Computed values

HfO₂/SiO₂ (IL)/Si(110), O atom (bonded to 2 Si at 1.60 to 1.69 Å with an angle of 140°; 3.3 Å from the defect's centre; 0.7 Å into the amorphous SiO2 from the Si/SiO2 interface at the channel's upper face) at a Si dangling bond (backed by three Si, a centre of the Pb family) (charge -1; 0.4 Å into the Si from the Si/SiO2 interface at the channel's upper face) in a stack / hybrid DFT (HSE06) (remark: one small model of the interface) / q_O (IAO, ground state): -0.90 e